Computed values

Cd2 Mg1 Sn2 Te5 (#119); vdW-DF3-opt2; formation enthalpy -0.3 eV/atom
La3CSb (Pm-3m); DFT-PBEsol; Drude ħω_p (rms average over x, y and z) 4.198 eV; mean ρ$_{0}$ × λ over crystal directions 14.09 10⁻¹⁶ Ω m²; isotropic Poisson ratio (VRH) 0.252; polycrystalline longitudinal sound velocity 4.255 km s⁻¹; polycrystalline transverse sound velocity 2.449 km s⁻¹; Debye temperature Θ$_{D}$ from the average sound velocity 270.8 K
As6 Hf4 Pb1 Sn1 (#121); DFT-PBEsol; bulk modulus B$_{0}$ 111 GPa
Ag1 In2 Li1 Se4 (#82); rev-vdW-DF2; calculated electronic band gap 0.6 eV
NaLiZnGeSe4 (Pc); r2SCAN50; calculated electronic band gap 5.2 eV
Ta2Cu (I4/mmm), on the lattice of Ta2Pt; DFT-HSE06; wavenumber of the lowest-lying optical phonon at the Brillouin zone centre (negative if imaginary) 89.73 cm^-1
Cd5 Cu1 (#47); DFT-PBEsol; volume 19 Å³/atom
Ge1 Ni2 Pd1 Pt1 Si1 (#99), -0.8% uniaxial strain along [110]; SG4; calculated electronic band gap 0.0 eV